Within DFT (PBEsol), Sr₂GaTaO₆ [C2/m, #12] is found to have a calculated lowest direct band-gap energy E_dir of 4.152 eV.
Within DFT (PBEsol), WTaGeSi3 [Amm2] is found to have a longitudinal wave speed c_L in a polycrystal of 6.458 km s⁻¹, a transverse sound velocity v_t of the polycrystalline aggregate of 4.039 km s⁻¹ and a θ_D from elastic constants of 546.6 K.